{"compound": "hydroxylated monoclinic ZrO2(-111), with 4.5 bridging OH per nm²", "system": "C atom (bonded to 2 O, and to O and Zr of the surface) of intact adsorbed CO2, coverage 0.75 per nm²", "method": "r²SCAN on r²SCAN+rVV10 geometries", "remark": "a bond of the surface opens", "initial-state Bader charge of C (no core hole) [e]": 2.27}